Calculated properties

G0W0+BSE predicts that Al1 Ga1 N2 (P-4m2) (under biaxial strain of +0.8% in the (001) plane) has a real part of the complex refractive index at 589 nm with excitonic effects of 2.309. HSE predicts that copper(I) tetracyanoborate (CuBC4N4) (P-43m) (under biaxial strain of -1.2% in the (111) plane) has a theoretical smallest direct gap of 4.977 eV. MS2 gives Al1 O1 Y3 (Pm-3m) a volume of 20.9 Å³/atom. r²SCAN+D3(BJ) gives Nb4 S1 Se3 Ti4 (I4mm) a theoretical density of 6.449 g/cm^3, a mean distance to the closest neighbouring atom of 2.604 Å, a unit cell dimension a of 4.724 Å, a c-axis lattice parameter of 19.20 Å, an avg. distance from Se to its 5 NNs of 2.617 Å and an avg. distance from S to its 5 NNs of 2.512 Å. HISS+SOC gives CsK2Au3Bi2 (R-3m) (on the lattice of CsRb2Au3Bi2) a theoretical smallest direct gap of 1.587 eV. HSEsol gives Cu4Zn2Sn2Se7S (P1) (at 1.5 GPa) a theoretical smallest direct gap of 0.717 eV. r²SCAN gives magnesium selenide (MgSe) (R3m) a volume of 26.3 Å³/atom. r²SCAN predicts that Se2 Te1 Zn3 (P3m1) has a volume of 24.6 Å³/atom.